DFT results

| Formula | Space group | System | Functional | Remark | Result | lab value |
|---|---|---|---|---|---|---|
| VSi2C3 | Cmc21 | Cmc21 order with 33% unlike pairs | DFT (r2SCAN) | - | density 3.728 g/cm³; mean distance to the nearest neighbour 1.870 Å; lattice constant a 3.135 Å; lattice constant b 16.82 Å; lattice constant c 4.838 Å | - |
| Sr6TaO8 | Fm-3m | - | LAK | doubtful: it includes the strain energy of another functional's geometry | energy of formation -3.05 eV per atom | - |
| NiAg2CuSn2 | Immm | - | SevenNet-l3i5 (machine-learned potential) | - | volume 18.4 Å³ per atom | - |
| Y2Ni4AlGe3 | P-4m2 | +1.5% uniaxial strain along [100] | SevenNet-0 (machine-learned potential) | - | volume 16.1 Å³ per atom | - |
| TiNbMoCu | Pmmm | +1% biaxial strain in the (001) plane | SevenNet-l3i5 (machine-learned potential) | - | volume 15.9 Å³ per atom | - |
| Sn2GeSi5 | P1 | - | DFT (r2SCAN) | - | mean electron mass 0.15 electron masses | - |
| Al2B4As3PSb2 | Cm | - | PET-OMat-S (machine-learned potential) | - | volume 18.3 Å³ per atom | - |
| HfNiGe2 | Pmn21 | +1.5% biaxial strain in the (100) plane | DFT (PBEsol) | - | density of states within about 0.2 eV of the Fermi level 0.396 states/eV per atom; energy relative to the unstrained cell 3.847 meV/atom; mean in-plane stress, positive in tension 2.608 GPa | - |
| Ag3LaGa2O6 | C2/m | - | DFT (LDA) | - | calculated band gap 1.03 eV | - |
| Al2IBr | C2/m | - | PET-OMAD-S+D3(BJ) (machine-learned potential) | without LO-TO splitting | top optical phonon 494 cm⁻¹ | - |
| SrTaNO2 | Pmc21 | - | DFT (r2SCAN) | - | onset of strong absorption (10 per μm) 3.131 eV; refractive index at 589 nm 2.752; extinction coefficient at 589 nm 0.204; refractive index at 193 nm 1.964 | - |
| NiIn2AlO6 | R3 | - | DFT (PBEsol) | - | volume 10.3 Å³ per atom | - |
| Ta2PtSiGe | I4/m | - | PET-OMat-S (machine-learned potential) | - | lowest optical phonon at the zone centre (negative if imaginary) 29.87 cm⁻¹ | - |
| MgCoGaO4 | Imma | - | DFT (r2SCAN) | - | mean electron mass 0.69 electron masses | - |
| NbCoCu4 | F-43m | - | rMS-RPBEl | doubtful: it includes the strain energy of another functional's geometry | energy of formation 0.10 eV per atom | - |
| stannic sulfide | R-3m | - | rev-vdW-DF2 | - | calculated band gap 1.14 eV | SnS2 (P-3m1): band gap = 2.2 eV (298 K, direct) |